With SOGGA, we obtain for Fr$_5$Cl$_2$I$_3$ [C2/m] (remark: doubtful) a hole effective mass m$_h$* harmonically averaged over directions of 1.499 m0.

With r2SCAN meta-GGA, we obtain for the point defect $\mathrm{Sb_{Zn}}$ (next to 1 Se and 3 Te) in Zn$_3$MgSe$_2$Te$_2$ [P3m1] (1 out of 12) a lattice parameter a of 4.211 Å, a lattice parameter c of 14.11 Å, an average bond length at the dopant site (4 nearest neighbors) of 2.945 Å and a ΔV$_{atom}$/V$_{atom}$ of 1.333 %.

Calculations on Li$_3$NaB$_4$C$_4$ [P$\bar{6}$m2] with r2SCAN meta-GGA yield a volume of 8.2 Å³/atom.

Calculations on the (11-20) surface of Ti4ZnGeC2 [P-6m2] (7.6 Å film) with DFT-LDA yield a workfunction of 3.49 eV.

Calculations on Pt substituting for Si in YSi2 [P6/mmm] (1 in 16) with r2SCAN meta-GGA yield a substitutional energy of -3.67 eV.

Calculations on the (100) surface of EuCoO3 [Pnma] (10.6 Å film) with HSE06 hybrid DFT yield a magnetization M of 1.40 μB/atom.

With r2SCAN meta-GGA, we obtain for Zn$_4$Cd$_2$S$_3$Se$_3$ [Pmm2] a lattice parameter a of 3.999 Å, a b-axis lattice constant of 4.014 Å and a lattice parameter c of 17.19 Å.

With r2SCAN meta-GGA, we obtain for Bi substituting for Zn (site 1 of 2) in HgZn3Te4 [Pmm2] (1 in 12) a lattice parameter a of 4.454 Å, a b-axis lattice constant of 8.954 Å, a lattice parameter c of 6.282 Å, an average bond length at the dopant site (4 nearest neighbors) of 3.030 Å and a ΔV$_{atom}$/V$_{atom}$ of 3.945 %.

With r²SCAN+D3(BJ), we obtain for SbAsTe3 [Pnma] a theoretical band gap E$_g$ of 0.59 eV.

Calculations on the (11$\bar{2}$0) surface plane of SnYCsCl$_6$ [P312] (7.2 Å slab) with DFT-LDA yield a CBM depth below vacuum of 3.09 eV.

With HSE06 hybrid DFT, we obtain for Cu2ZnSnS4 [Pmn21] a theoretical band gap E$_g$ of 1.27 eV.

Calculations on the (001) surface plane of Cu$_2$Pd$_6$Ge [C2/m] (15.4 Å slab) with r2SCAN meta-GGA yield a DOS within ~0.2 eV of E$_F$ of 0.479 states/eV per atom.

Calculations on Sn$_2$ZnBeAs$_4$ [I$\bar{4}$2m] with PET-MAD-S 1.6 (machine-learned potential) (remark: without LO-TO splitting) yield a highest Γ-point phonon frequency of 480 1/cm.

Calculations on the (100) surface plane of TlNa$_2$PO$_4$ [I$\bar{4}$2m] (14.1 Å slab) with r2SCAN meta-GGA yield a VBM depth below vacuum of 5.91 eV.

With r2SCAN meta-GGA, we obtain for the (110) surface of MoNiCu2 [P4mm] (5.5 Å film) a workfunction of 4.45 eV.

Calculations on H substituting for O in Zn2SiO4 [I-42d] (1 in 16) with DFT-LDA (remark: doubtful: it includes the strain energy of another functional's geometry) yield a substitutional energy of 6.11 eV.